Task: estimate the PET-OMATPES, in a cluster expansion on structures that the potential relaxed and DFT didn't result for CoMnO₄H (Pm, monoclinic) (pair: Co Mn) (remark: or higher).
Answer: temperature of full disorder by a learned potential's cluster expansion 4000 K